With r2SCAN meta-GGA, we obtain for TiSe₅ (No. 63) (temperature: 300, doping: 20) an n-type Nv*K* at 300 K and a carrier density of 10²⁰ cm⁻³ of 18.9, a ratio of the maximum n-type power factor along the best axis to the worst-axis power factor at the same carrier concentration and 300 K of 166.9, a Nv*K* for holes (p = 10²⁰ cm⁻³, T = 300 K) of 3.1, a p-type PF_best/PF_worst at 300 K and the optimal doping for the best axis of 341.9 and a two-signed Seebeck coefficient S (T = 300 K) of 0.0 μV/K.

With r2SCAN meta-GGA, we obtain for Cd2SiTe4 (I-42m) (temperature: 300, doping: 20) an n-type Nv*K* at 300 K and a carrier density of 10²⁰ cm⁻³ of 2.1, a ratio of the maximum n-type power factor along the best axis to the worst-axis power factor at the same carrier concentration and 300 K of 5.5, a Nv*K* for holes (p = 10²⁰ cm⁻³, T = 300 K) of 2.0 and a p-type PF_best/PF_worst at 300 K and the optimal doping for the best axis of 1.2.

Calculations on Tl₂ThTe₃ (No. 12) (temperature: 300, doping: 20) with r2SCAN meta-GGA yield an n-type Nv*K* at 300 K and a carrier density of 10²⁰ cm⁻³ of 2.9, a ratio of the maximum n-type power factor along the best axis to the worst-axis power factor at the same carrier concentration and 300 K of 1.7, a Nv*K* for holes (p = 10²⁰ cm⁻³, T = 300 K) of 0.7 and a p-type PF_best/PF_worst at 300 K and the optimal doping for the best axis of 19.1.